We ran r2SCAN meta-GGA on an O atom (bonded to 2 In and 1 Zn; 3.00 Å from the defect) at an O vacancy holding two H (charge +2; as one H on metal and a hydroxyl; the missing O was bonded to 1 In, 1 Ga and 2 Zn; nearest metals Ga at 1.9 Å, Zn at 2.1 Å, Zn at 2.5 Å, In at 2.6 Å and Ga at 3.5 Å) in InGaZnO4 quenched into the amorphous state at 3 K ps⁻¹ (remark: such values missed their lab check; a learned potential made the glass; includes a lasting rearrangement of the glass) and found that its ¹⁷O quadrupole coupling C_Q (eQV_zz/h) is 5.66 MHz and its EFG tensor asymmetry is 0.55.